According to PET-OMat-S (machine-learned potential), Ru5Al2In (Cmmm) has an enthalpy of formation of -0.1 eV per atom.

According to DFT-r2SCAN, Al$_2$As$_5$In$_4$N (P3m1) has a reflectance at 589 nm of 30.30 %, a RI at 589 nm of 3.405, an extinction coefficient k at 589 nm of 0.371, a RI at 193 nm of 1.402 and an extinction coefficient k at 193 nm of 2.413.

According to DFT-r2SCAN, In2CF2 (P-3m1) (remark: without LO-TO splitting) has a top zone-centre optical mode of 467 1/cm.

At the DFT (LDA) level, Cu3S2Se (R3m) shows a N(E) within ~0.2 eV of E$_F$ of 0.718 states/eV per atom.

At the DFT-HSE06 level, Ge$_2$HgS$_2$Te (P$\bar{3}$m1) (at 3 GPa) (remark: doubtful) shows a theoretical VBM–CBM gap of 0.3 eV.

According to PET-OMat-S (machine-learned potential), Al$_4$CoIrNi$_2$ (Amm2) has a volume of 12 Å³/atom.

According to PET-OMat-S (machine-learned potential), C$_3$Ti$_2$V$_2$ (R3m) (+2% biaxial strain in the (0001) plane) has a volume of 11 Å³/atom.

According to HSE12s, CoRu$_3$Si$_5$W (P4mm) (-1.2% biaxial strain in the (001) plane) has a theoretical VBM–CBM gap of 0.0 eV.

According to DFT-HSE06, CsGdS2 (P63/mmc) has a total magnetic moment per atom of 1.8 μB/atom.

According to DFT (LDA), CaNi4O8 (R-3m) has a total magnetic moment per atom of 0.1 μB/atom.

At the DFT-PBEsol level, Ni$_2$PdSn$_4$ (R$\bar{3}$m) shows an enthalpy of formation of -0.4 eV per atom.

At the DFT-HSE06 level, OPb$_2$Po (P4/nmm) shows a theoretical VBM–CBM gap of 0.9 eV.